alpha-quartz silicon(IV) oxide, As substituting for Si, total spin moment of 0 μB in the +1 charge state and 1 μB in the 0 charge state / r²SCAN (remark: one charge is never the lowest (negative U); such values missed their lab check) / 0 K emission peak width (FWHM) for capture of a CBM electron by the +1 charge state 0.51 eV